Computed values

## a-SiO₂ terminated by OH at an areal density of 4.1 nm⁻², band of the O-H stretch of OH bonded to Si (2 modes per cell) at the reacting site before the step O-H* + O-Ru(C5H5)* → (O)2Ru* + CpH (earlier: RuCp2 binds at O-H and loses Cp as CpH), computational cell 1.5 nm² in area
GGA-PBEsol results
remark: such values missed their lab check in r2SCAN+rVV10; one small patch, and a learned potential made the glass
intensity-weighted ⟨ν̃_harm⟩: 3740 cm^-1